DFT results

bare Cu(111) surface, reaction Si2Cl6 → Si2Cl5* + Cl* at a full inhibitor layer of aniline (bound by aniline → C6H6N* + ½ H2; 5.4 per nm²), less one molecule per cell,, supercell area 1.48 nm², p<sub>gas</sub> = 10 Pa / transition-state theory on r2SCAN+rVV10 (remark: not checked against measurements; an unconfirmed saddle; the inhibitors move aside, over an unknown barrier; with estimated vibrations) / base-10 logarithm of the Arrhenius A factor for reaction from the adsorbed precursor state in s⁻¹ at 400 °C 13.0 / log10 of the surface reaction rate constant relative to the adsorbed state, k in s⁻¹, T = 400 °C -4.1
bare TiN(100), reaction [C4H9S]* + TiI4 → I* + [C4H9S]TiI3* at a full inhibitor layer of butanethiol (bound by BuSH → C4H9S* + ½ H2; 5.6 per nm²), less one molecule per cell,, 1.78 nm² cell, gas at 10 Pa / transition-state theory on r2SCAN+rVV10 (remark: not checked against measurements; from a constrained structure, not a true saddle; the reference layer relaxed to a lower form; the top is only an upper limit; the top may be a constrained point on the way into the layer; the top of the way in, as none of the reaction's own was located; with estimated vibrations) / base-10 logarithm of the Arrhenius A factor for reaction from the adsorbed precursor state in s⁻¹ at 400 °C 12.3 / log10 of the surface reaction rate constant relative to the adsorbed state, k in s⁻¹, T = 400 °C -3.9